## Na$_3$CrO$_4$, (100)-oriented slab, slab thickness of about 10 Å, indexed in the ordered cell, O atoms nearest the surface replaced with Se
DFT-HSE06 results
highest spin moment of any atom: 0.945 μ_B